| Formula | System | Method | Remark | net Bader charge of that oxygen atom [e] |
|---|---|---|---|---|
| O interstitial in 1:3:6 (In:Ga:Zn) amorphous In-Ga-Zn oxide | charge -1, with O bonded to Zn at 1.91 Å, Zn at 1.95 Å, Zn at 1.95 Å | r2SCAN meta-GGA | a learned potential made the glass | -1.05 |